Calculated properties

We ran MACE-MPA-0+D3(BJ) (machine-learned potential) on Mg2Hf2GeO8 (C2) (remark: without LO-TO splitting) and found that its ω_max(Γ) is 680 cm⁻¹.
When Sr4BaO5 (I4/mmm) is calculated with rSCAN, the calculated band gap is 2.64 eV.
We ran HISS+SOC on K2NaNbO4 (I-4) and found that its calculated Eg (direct) is 6.286 eV.
When CsGdO2 (P63/mmc) is calculated with r²SCAN+SOC, the net magnetic moment μ is 1.74 μB/atom.